First-principles data

| crystal | space group | case | method | remark | result |
|---|---|---|---|---|---|
| Co5MoRhTa | P4/mmm, #123 | - | r2SCAN+rVV10 | doubtful: a missing or small moment may come from starting with too little spin, or none | density of states within about 0.2 eV of the Fermi level 0.800 states/eV per atom |
| Cl6Cs2NaSc double perovskite | - | -1% (001) biaxial strain | r2SCAN | - | energy relative to the unstrained cell 0.949 meV/atom; mean in-plane stress, positive in tension -0.539 GPa |